crystal; space group; system; functional; result
KVMoO6; Cm, No. 8; -; HSE06; calculated electronic band gap 4.2 eV
vanadium(IV) selenide; Pa-3, No. 205; double counting: following, bands: r2scan, kelvin: 600; r2SCAN+DMFT at 600 K, paramagnetic; "Eg (DMFT, paramagnetic) 1.4 eV; DMFT long-time local moment along one axis in the paramagnetic state, maximum over sites 2.96 μB; max. local √⟨m_z²⟩ (DMFT) 3.12 μB"
VOSe; C2/m; -; r2SCAN+rVV10; "theoretical density 5.10 g/cm³; decomposition energy (negative if stable) 103 meV per atom; cohesive energy of the solid 5.19 eV per atom; total DOS at the Fermi energy 0.27 per eV per atom"
CaY2ZrO6; R3, No. 146; -; r2SCAN; formation enthalpy -3.7 eV per atom